Computed values

PBEsol+D3 gives InGaS3(11-20) (R3c) (d_slab = 9.5 Å) a VBM depth below vacuum of 6.3 eV. GGA-PBEsol gives Mg2Si(111) (Fm-3m) (d_slab = 7.3 Å) a VBM depth below vacuum of 3.4 eV.